[HSE06 + spin-orbit coupling] GaInAg2Te4 in I-42m, no. 121, conduction-band electrons: S (600 K, doping 1e+18 cm⁻³) = -295 uV/K, S (600 K, doping 1e+19 cm⁻³) = -164 uV/K, S (600 K, doping 1e+20 cm⁻³) = -97 uV/K
[HSE06 + spin-orbit coupling] Al2Cu2Te3Se in C2, no. 5, conduction-band electrons: S (600 K, doping 1e+18 cm⁻³) = -398 uV/K, S (600 K, doping 1e+19 cm⁻³) = -218 uV/K, S (600 K, doping 1e+20 cm⁻³) = -134 uV/K
[HSE06 + spin-orbit coupling] CuK2Cl3 in Pnma, no. 62, conduction-band electrons: S (600 K, doping 1e+18 cm⁻³) = -476 uV/K, S (600 K, doping 1e+19 cm⁻³) = -281 uV/K, S (600 K, doping 1e+20 cm⁻³) = -116 uV/K
[HSE06 + spin-orbit coupling] Ag2Cr2O7 in P-1, electrons: S (600 K, doping 1e+18 cm⁻³) = -776 uV/K, S (600 K, doping 1e+19 cm⁻³) = -578 uV/K, S (600 K, doping 1e+20 cm⁻³) = -379 uV/K, S (600 K, doping 1e+21 cm⁻³) = -181 uV/K
[HSE06 + spin-orbit coupling] Bi2Te3 in Fmm2, no. 42, conduction-band electrons: S (600 K, doping 1e+18 cm⁻³) = -94 uV/K, S (600 K, doping 1e+19 cm⁻³) = -152 uV/K, S (600 K, doping 1e+20 cm⁻³) = -83 uV/K
[HSE06 + spin-orbit coupling] InSbSe2 in R-3m, no. 166, p-type transport: S (600 K, doping 1e+18 cm⁻³) = 22 uV/K, S (600 K, doping 1e+19 cm⁻³) = 33 uV/K, S (600 K, doping 1e+20 cm⁻³) = 107 uV/K, S (600 K, doping 1e+21 cm⁻³) = 69 uV/K
[HSE06 + spin-orbit coupling] Ti2Y2O7 in C2/m, no. 12, conduction-band electrons (remark: The electrons are so heavy that they may hop rather than move in bands, which the calculation assumes): S (600 K, doping 1e+18 cm⁻³) = -862 uV/K, S (600 K, doping 1e+19 cm⁻³) = -663 uV/K, S (600 K, doping 1e+20 cm⁻³) = -465 uV/K, S (600 K, doping 1e+21 cm⁻³) = -266 uV/K
[HSE06 + spin-orbit coupling] SnLa3O6 in Cmc21, no. 36, p-type transport: S (600 K, doping 1e+18 cm⁻³) = 1 uV/K, S (600 K, doping 1e+19 cm⁻³) = 1 uV/K, S (600 K, doping 1e+20 cm⁻³) = 6 uV/K, S (600 K, doping 1e+21 cm⁻³) = -1 uV/K